PBEsol predicts that hcp Ca (space group P6_3/mmc) (remark: not checked against measurements) has a ħ²ω_p² (Drude, E ∥ a) of 8.21 eV² and a c-axis Drude plasma energy squared of 14.4 eV².

PBEsol ΔSCF on r2SCAN+rVV10 geometries predicts that a Cl atom (in Cl2MoO2; bonded to Mo, and to Ga of the surface) of reacted MoO2Cl2 (split into ClMoO2 (on Ga and N) and Cl (on Ga)) on bare GaN(10-10) (coverage 1.01 per nm²) (remark: its lab check passed, but had no case like this; other products may be lower) has a Cl 2p3/2 BE (vs. E_vac of the adsorbate-free surface, one-point calibration to experiment) of 203.93 eV.

B2GP-PLYP-D3(BJ)//ωB97X-D3(BJ) predicts that the gas-phase dissociative ionization e⁻ + SnCl3(O2CH) → SnCl3⁺ + O2CH + 2 e⁻ (remark: not checked against measurements) has a thermodynamic threshold (T = 0 K) of 12.41 eV.

RPBE gives a supported Mo_6 cluster on bare TiC(100) (prior to any reaction with the substrate) (remark: the same calculation in r2SCAN+rVV10 missed its lab check) an energy of the heaped or upright form less the flat-lying form of 1.25 eV.

r2SCAN+rVV10//rev-vdW-DF2 gives SiOC(CH3)(CHC(CH3)(O)) adsorbed on Ir(211) (remark: the same calculation in rev-vdW-DF2 missed its lab check) a formation energy w.r.t. CH4(g) + H2O(g) + SiH4(g) + H2(g) of 0.54 eV.

r2SCAN+rVV10 with PBEsol's Born charges and ε∞ predicts that a coherent, periodic multilayer of rock-salt-type SrO and BaO with layers parallel to (110) (2 and 1 cation planes in turn, stress-free, space group Immm, pseudocubic axes a ≤ b, single domain at 0 K and fixed strain) (remark: not checked against measurements) has a smallest principal component of the static permittivity tensor of 23.8, a median eigenvalue of the static permittivity tensor εs of 27.7 and a largest principal component of the total (electronic + ionic) static dielectric tensor of 32.2.

r²SCAN predicts that the B_O defect in bixbyite Sc2O3 (remark: this charge state isn't settled) has a Bader charge of the B atom in charge state +5 of 2.42 e, a Bader charge of the B atom in charge state +3 of 1.03 e, a Bader charge of the B atom in charge state +2 of 0.99 e, a Bader charge of the B atom in charge state 0 of -0.59 e, a Bader charge of the B atom in charge state -1 of -1.03 e and a Bader charge of the B atom in charge state -3 of -1.97 e.

r2SCAN+rVV10//rev-vdW-DF2 gives the surface reaction CH2CC_ads → CHCC_ads + H_ads on RhAl(110), Al/Rh termination (remark: the same calculation in rev-vdW-DF2 missed its lab check) a barrier height from the adsorbed reactant to the transition state of 1.14 eV.

RPBE predicts that an ordered substitutional alloy with Ge occupying 1/8 of the Al sites in AlN (space group P6_3mc) (wurtzite, charge-neutral Al7GeN8 supercell, space group P3m1, (10-10)[-12-10] shear, other stress components relaxed) has a true (Cauchy) shear stress when sheared by 1.4% of 1.06 GPa, a true (Cauchy) shear stress when sheared by 3.5% of 2.71 GPa, a true (Cauchy) shear stress when sheared by 7% of 5.76 GPa, a true (Cauchy) shear stress when sheared by 10.5% of 8.77 GPa, a true (Cauchy) shear stress when sheared by 14% of 11.5 GPa and a true (Cauchy) shear stress when sheared by 17.5% of 13.7 GPa.

ωB97M-V/SMD//B3LYP-D4 with no outer waters predicts that the aqueous conversion of [GeCl3(OH)2]⁻ (trigonal bipyramidal, singlet) to [GeCl3(OH)2(H2O)]⁻ (octahedral, singlet) (equation balanced using liquid H2O) (remark: not checked against measurements) has a change in standard Gibbs free energy at 25 °C of 27.3 kJ/mol.

r2SCAN+rVV10 predicts that Pd on Mo's site in free-standing monolayer 2H-MoSe2 (remark: such values missed their lab check) has a trap level Et − Ev (-1/-2) of 2.02 eV, a trap depth Ec − Et (-1/-2) of -0.45 eV and a vacuum-referenced (-1/-2) charge transition level of -3.56 eV.

r2SCAN ΔSCF on r2SCAN+rVV10 geometries predicts that a C atom (bonded to 3 H and Si; C-Si 1.85 Å) of intact adsorbed trimethyl(pyrrolidino)silane on amorphous Al2O3 bearing 7.2 OH groups per square nanometer (surface coverage 0.90 nm⁻²) (remark: its lab check passed, but had no case like this; one small patch, and a learned potential made the glass; the surface is metastable, as it has a lower form; a bond of the surface opens) has a C 1s BE (vs. E_vac of the adsorbate-free surface, one-point calibration to experiment) of 289.40 eV.

rev-vdW-DF2 gives an overlayer of SiH on Si-terminated MnP-type RhSi(011) (axes b < a < c) (lateral cell area: 1.58 nm²) a work function for an areal density of 0.6 adsorbates per nm² of 4.74 eV, a mean net charge per adsorbate from Bader analysis, coverage 0.6 per nm² of 0.41 e, a work function for an areal density of 2.5 adsorbates per nm² of 4.65 eV, a mean net charge per adsorbate from Bader analysis, coverage 2.5 per nm² of 0.36 e, a work function for an areal density of 5.1 adsorbates per nm² of 4.62 eV and a mean net charge per adsorbate from Bader analysis, coverage 5.1 per nm² of 0.31 e.

RPBE on r2SCAN geometries gives Pd diffusing by the vacancy mechanism in cubic AlNi (space group Pm-3m) (substitutional on the Ni site, paired with V_Ni) (remark: not checked against measurements) a solute–vacancy binding energy (positive = attractive) of 0.02 eV.

LAK ΔSCF on r2SCAN geometries gives a Zn atom (neighbours O at 2.02, 2.04, 2.04 and 2.13 Å; H at 1.67 Å; nearest metal Zn at 2.82 Å; 1.66 Å from the defect) at interstitial H (charge -1; as H on metal; nearest metals Zn at 1.7 Å, In at 1.9 Å, Zn at 2.3 Å, Zn at 2.9 Å and Ga at 3.1 Å) in amorphous In-Ga-Zn-O (In:Ga:Zn = 1:1:2) (remark: not checked against measurements; a learned potential made the glass; usually not the lowest form at this charge; includes a lasting rearrangement of the glass; without the cell's charged background, about 0.2 eV higher per unit of positive charge) a Zn 2p XPS binding energy shift vs. the mean over Zn atoms in the defect-free film of -0.13 eV.

CCSD(T)//PBE0-D3(BJ) gives the gas-phase reaction Pt(C2H4)(CO)3 → Pt(CO)3 + C2H4 (remark: not checked against measurements) an enthalpy of bond dissociation at 298 K of 25.6 kJ/mol.